DFT results

We ran HSE06 on HfVMnSi₂ (space group C2/m) (remark: doubtful) and found that its volume per atom is 15 Å³ per atom.